DFT results

compound	symmetry	measured	method	result
Na₃In₂Hf₄N₈F	P3̄m1	-	r2SCAN, harmonic	lowest zone-centre optical mode frequency calculated with r2SCAN (negative if imaginary) 27 cm⁻¹; highest zone-centre mode frequency from r²SCAN, neglecting LO–TO splitting 626 cm⁻¹; r2SCAN frequency of the softest cell-doubling mode (imaginary shown as negative) 16 cm⁻¹; frequency of the most unstable phonon mode from r2SCAN (negative, or 0 if all modes are stable) 0 cm⁻¹; maximum phonon frequency (r2SCAN) 679 cm⁻¹; phonon DOS centroid (r2SCAN) 314 cm⁻¹
V₂O₅	C2/m	V2O5 (Pmmn): bulk modulus 50 GPa	r2SCAN+rVV10	bulk modulus K 78 GPa